Computed values

Calculations on the MnCo₅Pt₄ (0 1 0) surface (P2₁/m) (slab: large) with RPBE yield an adsorption energy of O by RPBE of 0.42 eV.